| Crystal | Symmetry | Theory | Result |
|---|---|---|---|
| RbBiCuBr6 | P1 | r2SCAN+rVV10 | spacing between the uppermost valence band and the next one of like spin 0.00 eV |
| EuZrAs2 | R-3m | r2SCAN meta-GGA | volume 23.7 Å^3/atom |
| Ca2YCu | P4mm | r2SCAN meta-GGA | Fermi-level density of states 0.66 per eV per atom |
| Rb2CrCl3F | Immm | r2SCAN+U+rVV10 | electron effective mass 3.20 m_e |
| SrLa2InO | P4/mmm | r2SCAN+rVV10 | La quadrupolar coupling constant CQ (absolute value) 51.9 MHz; highest zero-field quadrupole resonance frequency of the La nuclei 11.0 MHz; EFG Vzz (In) 0.52 ×10²¹ V/m²; ηQ(In) 0.00; In quadrupolar coupling constant CQ (absolute value) 9.74 MHz; highest zero-field quadrupole resonance frequency of the In nuclei 1.62 MHz |
| LaPt3In2 | Pnma | r2SCAN meta-GGA | product of resistivity and electron mean free path along the least favourable axis 47.2 ×10⁻¹⁶ Ω m² |
| CsCoMnCl6 | C2 | r2SCAN+U+rVV10 | average partial charge on cesium by Bader partitioning 0.90 e; average partial charge on cobalt by Bader partitioning 1.28 e; average partial charge on manganese by Bader partitioning 1.62 e; average partial charge on chlorine by Bader partitioning -0.63 e |
| NiTeO4 | Imma | r2SCAN+U | linear pressure coefficient of Eg -7.5 meV/GPa; calculated band-gap deformation potential dE_g/d ln V 0.59 eV; calculated change in the smallest direct energy gap per unit volumetric strain 0.59 eV; volume dependence of the magnetic moment, ∂ln m/∂ln V -0.03; bulk modulus 78.4 GPa |